First-principles data

compound  method  remark  valence offset (film less substrate) [eV]  conduction offset (film less substrate) [eV]
BaCu₄S₃(011)/CaIn₂P₂(101̄0) heterointerface  r2SCAN+rVV10 with HSE06 band edges  -  -0.34  -0.61
F-43m BP(100) on P63mc CdSe(10-10)  r2SCAN+rVV10 with HSE06 band edges  -  0.87  1.36
Ba₂ZnAs₂(010)/TeO₃(101̄1) heterointerface  r2SCAN+rVV10 with HSE06 band edges  -  3.01  0.98
P63mc InN(11-20) on Ima2 Sr2In2O5(100)  r2SCAN+rVV10 with HSE06 band edges  -  -0.82  -2.43
ZnGa₂O₄(110)/Mg₃P₂(110) heterointerface  r2SCAN+rVV10 with HSE06 band edges  -  -1.78  0.41
CuInSe₂(110)/SiGe(110) heterointerface  HSE06  not checked against measurements  -0.64  -0.93
R3c BiFeO3(11-20) on F-43m GaP(110)  r2SCAN+rVV10 with HSE06 band edges  -  -1.78  -0.61
BeTe(111)B/rhombohedral InSe(0001) heterointerface  r2SCAN+rVV10 with HSE06 band edges  -  1.05  2.31